HSE06 with spin-orbit coupling gives SnCs₄SbF₃ [P3m1, no. 156] a linear-in-k spin-splitting parameter of the valence band edge from HSE06 of 0.00 eV Å, an overall single-axis fraction of the CBM spin texture (HSE06) of 50 %, a HSE06+SOC band gap indirectness (E_dir − E_g) of 0.00 eV and a valley splitting at the valence band maximum (HSE06) of 0.000 meV.